DFT results

HfOs3ReSc2W in R3m, No. 160
functional: DFT-r2SCAN
ρ_calc: 15.49 g/cc
cohesive energy: 7.21 eV per atom
density of states at the Fermi energy: 0.446 per eV per atom

La2ScZr4S10 in C2/m
functional: DFT-r2SCAN
ρ_calc: 4.61 g/cc
signed distance to the hull of all other phases (positive above): 60 meV/atom
cohesive energy: 5.84 eV per atom
density of states at the Fermi energy: 0.28 per eV per atom

Mg3Mo2N10Si2Ta2 in P-3m1, No. 164
functional: DFT-r2SCAN
ρ_calc: 7.03 g/cc
cohesive energy: 5.86 eV per atom
density of states at the Fermi energy: 0.05 per eV per atom

Ba6Mg2MnMo2O18Sn in Immm, No. 71
functional: DFT-r2SCAN
ρ_calc: 6.38 g/cc
signed distance to the hull of all other phases (positive above): 36 meV/atom
cohesive energy: 5.56 eV per atom

HoSe2 in P4/nmm, No. 129
functional: DFT-r2SCAN
ρ_calc: 7.95 g/cc
signed distance to the hull of all other phases (positive above): 50 meV/atom
density of states at the Fermi energy: 0.13 per eV per atom

C2N6Si5Zn3 in I-43m, No. 217
functional: DFT-r2SCAN
ρ_calc: 4.49 g/cc
signed distance to the hull of all other phases (positive above): 108 meV/atom
cohesive energy: 5.24 eV per atom

CuH4MgO4 in P2_1/c, No. 14
functional: r²SCAN+U+rVV10
ρ_calc: 3.37 g/cc
signed distance to the hull of all other phases (positive above): 30 meV/atom

CoPr2Ru3Si4 in P-4m2, No. 115
functional: DFT-r2SCAN
ρ_calc: 7.37 g/cc
signed distance to the hull of all other phases (positive above): 14 meV/atom
density of states at the Fermi energy: 0.46 per eV per atom

Mn3Sc4Cr2O12 in I41/amd
functional: DFT-r2SCAN
ρ_calc: 4.34 g/cc
signed distance to the hull of all other phases (positive above): 21 meV/atom
cohesive energy: 6.15 eV per atom

LiZn8Zr9N18 in P3m1
functional: DFT-r2SCAN
ρ_calc: 6.02 g/cc
signed distance to the hull of all other phases (positive above): 46 meV/atom
cohesive energy: 5.30 eV per atom
density of states at the Fermi energy: 0.24 per eV per atom

Fe2InTc in P4/nmm, No. 129
functional: DFT-r2SCAN
ρ_calc: 9.00 g/cc
signed distance to the hull of all other phases (positive above): 131 meV/atom
cohesive energy: 4.40 eV per atom
density of states at the Fermi energy: 0.63 per eV per atom

MgSc2Te6Zr in P-31m, No. 162
functional: r²SCAN+rVV10
ρ_calc: 5.45 g/cc
signed distance to the hull of all other phases (positive above): 23 meV/atom
cohesive energy: 4.35 eV per atom

Be3Cd4S8Zn in P1, No. 1
functional: r²SCAN+rVV10
ρ_calc: 4.22 g/cc
signed distance to the hull of all other phases (positive above): 24 meV/atom
cohesive energy: 3.66 eV per atom

GePt3 in Cmcm, No. 63
functional: DFT-r2SCAN
ρ_calc: 16.80 g/cc
signed distance to the hull of all other phases (positive above): 6 meV/atom
cohesive energy: 5.54 eV per atom
density of states at the Fermi energy: 0.39 per eV per atom

Nb3Re in Fm-3m, No. 225
functional: DFT-r2SCAN
ρ_calc: 11.41 g/cc
signed distance to the hull of all other phases (positive above): 4 meV/atom
cohesive energy: 6.88 eV per atom
density of states at the Fermi energy: 0.66 per eV per atom

IrOsY in R-3m, No. 166
functional: DFT-r2SCAN
ρ_calc: 14.61 g/cc
signed distance to the hull of all other phases (positive above): 2 meV/atom
cohesive energy: 7.06 eV per atom
density of states at the Fermi energy: 0.79 per eV per atom

AgRhS2 in R-3m
functional: r²SCAN+rVV10
ρ_calc: 5.99 g/cc
signed distance to the hull of all other phases (positive above): -5 meV/atom
cohesive energy: 4.24 eV per atom

B3RuTi in R-3m, No. 166
functional: DFT-r2SCAN
ρ_calc: 6.59 g/cc
signed distance to the hull of all other phases (positive above): 162 meV/atom
cohesive energy: 6.56 eV per atom
density of states at the Fermi energy: 0.35 per eV per atom

Rb2SiSb2 in Ibam
functional: r²SCAN+rVV10
ρ_calc: 3.81 g/cc
signed distance to the hull of all other phases (positive above): 50 meV/atom
cohesive energy: 2.81 eV per atom

In4ZrSe6 in P-3m1
functional: r²SCAN+rVV10
ρ_calc: 5.45 g/cc
signed distance to the hull of all other phases (positive above): 13 meV/atom
cohesive energy: 3.87 eV per atom

Ir2K3Te6Y in C2/m, No. 12
functional: r²SCAN+rVV10
ρ_calc: 6.24 g/cc
signed distance to the hull of all other phases (positive above): 140 meV/atom
cohesive energy: 3.95 eV per atom

LiMgTeBr in Pca21
functional: r²SCAN+rVV10
ρ_calc: 3.40 g/cc
signed distance to the hull of all other phases (positive above): 54 meV/atom
cohesive energy: 3.18 eV per atom

IrK4LiSn9 in I4mm, No. 107
functional: r²SCAN+rVV10
ρ_calc: 4.53 g/cc
signed distance to the hull of all other phases (positive above): 62 meV/atom
cohesive energy: 3.21 eV per atom

Cs4MgO8Rb2TeV2 in P-3m1, No. 164
functional: DFT-r2SCAN
ρ_calc: 3.79 g/cc
cohesive energy: 4.54 eV per atom